DFT results

Task: estimate the PBEsol on rescaled r2SCAN geometries result for an isolated 0.64 nm thick (001) slab of orthorhombic titanium silicide (TiSi₂) [Fddd, no. 70] (a shortest and c longest, 3 atomic planes, 5.1 ordered N adatoms per nm² on the top side, I ∥ [100] at 300 K) (remark: not checked against measurements).
Answer: ballistic Landauer conductance per unit width at μ − EF = -0.2 eV 3.90 G₀/nm, ballistic Landauer conductance per unit width at μ − EF = -0.1 eV 3.69 G₀/nm, ballistic Landauer conductance per unit width at μ − EF = +0.1 eV 4.11 G₀/nm and ballistic Landauer conductance per unit width at μ − EF = +0.2 eV 4.93 G₀/nm

Q: What does PBEsol on rescaled r2SCAN geometries give for a free-standing 0.43 nm thick (110) film of Mo3Si [Pm-3n] (5 atomic layers, both faces Si-terminated, 300 K, current along [001]) (remark: not checked against measurements)?
A: The ballistic Landauer conductance per unit width at μ − EF = -0.2 eV is 4.01 G₀/nm, the ballistic Landauer conductance per unit width at μ − EF = -0.1 eV is 3.32 G₀/nm, the ballistic Landauer conductance per unit width at μ − EF = +0.1 eV is 2.32 G₀/nm and the ballistic Landauer conductance per unit width at μ − EF = +0.2 eV is 2.10 G₀/nm.

Q: What does RPBE on rescaled r2SCAN geometries give for a free-standing 4.1 nm thick (0001) film of Os [P63/mmc] (19 atomic layers, 300 K, current along [1-100]) (remark: not checked against measurements; a lower magnetic state may have been missed)?
A: The width-normalized ballistic conductance is 62.2 G₀/nm, the area-specific ballistic conductance G_bal/A is 1.16 ×10¹⁵ S/m², the ballistic conductance per unit area relative to bulk is 1.04 and the σ/σ_bulk (same constant τ) is 0.967.

Task: estimate the r²SCAN result for an isolated 1.04 nm thick (100) slab of cubic intermetallic RuAl [Pm-3m, no. 221] (conduction along [010] at 300 K, ordered array of 5.6 chlorine adatoms per nm² on the upper face of 7 atomic layers ending in aluminum on both sides) (remark: not checked against measurements).
Answer: width-normalized ballistic conductance 10.1 G₀/nm, area-specific ballistic conductance G_bal/A 0.752 ×10¹⁵ S/m², ballistic conductance per unit area relative to bulk 0.594, σ/σ_bulk (same constant τ) 0.482 and fraction of the adsorbate-free film's ballistic conductance along the same lattice direction 0.996